Computed values

[HSE06 hybrid DFT] monoclinic Cd2Sr2P3 (#12): formation energy = -0.80 eV/atom
[MS-B86bl] tetragonal Hf4ScN4 (#87), (001) surface, 9.0 Å thick film: density of states within about 0.2 eV of the Fermi level = 0.405 states/eV per atom
[rMS-RPBEl] hexagonal Al3IrCa3Si2 (#189), (10-10) surface, 17.8 Å thick film (remark: doubtful: it includes the strain energy of another functional's geometry): surface energy = 0.97 J/m2
[GGA-PBEsol] GeSbTe3, 2D sheet (remark: doubtful): work function = 4.83 eV
[mBEEF] orthorhombic SnSi2Ge3 (#20): computed band gap = 0.86 eV
[SevenNet-0 (machine-learned potential)] tetragonal Y2Ba2Ge2O (#139) (remark: without LO-TO splitting): highest zone-center phonon = 179 cm-1
[GGA-PBEsol] rhombohedral Al2PtCa (#160), (11-20) surface, 6.5 Å thick film: density of states within about 0.2 eV of the Fermi level = 0.614 states/eV per atom
[HSE06+D3(BJ)] HfSn2S4Se2 (C2/m), sheet, 1 layer: ionization potential = 6.61 eV
[DFT-LDA] rhombohedral Cu2NiCo (#160), (11-20) surface, 5.0 Å thick film: computed band gap = 0.00 eV
[PET-OMat-S (machine-learned potential)] monoclinic SnGeSi7C3 (#8): volume = 15.9 Å³/atom
[PET-OMat-S (machine-learned potential)] tetragonal RhLaMgSi2 (#119): lowest optical phonon at the zone centre (negative if imaginary) = 117.1 cm⁻¹
[r²SCAN+D3(BJ)] HfZrTaS6 (Cm), sheet, 2 layers: computed band gap = 0.00 eV
[HSE06 hybrid DFT] SrSc2In3 (P4/mmm), (101) surface, 10.4 Å film: density of states within about 0.2 eV of the Fermi level = 0.454 states/eV per atom
[r2SCAN meta-GGA] Sc3Zr3MnAs2 (P31m), neutral Zr interstitial, 27-atom cell: density of states within about 0.4 eV of the Fermi level = 0.849 states/eV per atom
[vdW-DF-cx] orthorhombic WTiO4 (#30) (remark: doubtful: it includes the strain energy of another functional's geometry): energy of mixing from WO2 and TiO2 in the Pbcn structure = 98.52 meV/atom
[r2SCAN meta-GGA] tetragonal Nb3TiC2N2 (#139), (100) surface, 10.9 Å thick film: density of states within about 0.2 eV of the Fermi level = 0.390 states/eV per atom
[rVV10] monoclinic SnCd2Br6 (#12), 2D sheet, 2-layer-thick film: cleavage energy = 0.25 J/m2
[AM05] cubic ZnCu3 (#221) (remark: doubtful: it includes the strain energy of another functional's geometry): formation energy = -0.07 eV/atom [experimental value: ZnCu3 (phase not stated): formation enthalpy = -30.1 kJ/mol (298 K)]
[GGA-PBEsol] K5CuSb2 (R-3m), (10-10) surface, 6.8 Å film: computed band gap = 0.00 eV
[vdW-DF-cx] hexagonal Co3ZrB2 (#191): density of states within about 0.4 eV of the Fermi level = 0.547 states/eV per atom
[DFT-LDA] HfSnS2Te2 (P3m1): density of states within about 0.4 eV of the Fermi level = 0.298 states/eV per atom
[GGA-PBEsol] tetragonal Ag8Y (#139), (100) surface, 8.8 Å thick film (remark: doubtful): density of states within about 0.2 eV of the Fermi level = 0.478 states/eV per atom
[GGA-PBEsol] monoclinic Ni4Pd (#12): density of states within about 0.2 eV of the Fermi level = 1.662 states/eV per atom, spin polarisation near the Fermi level = -80.01 %, largest spin moment on one atom = 0.669 μB
[r²SCAN+D3(BJ)] trigonal PtTiHfS6 (#156): lattice constant a = 3.531 Å, lattice constant c = 16.80 Å